Sm₆IrO₁₂ (R3̄, #148) | r2SCAN shifted to the HSE06 gap | RI (long-wavelength limit): 2.23 | ion-clamped dielectric constant: 4.96 | optical constant n at 589 nm: 2.54 | long-wavelength refractive-index anisotropy: 0.045 | 589 nm birefringence: 0.054 | direct-transition absorption onset at α = 1 × 10⁴ cm⁻¹: 2.23 eV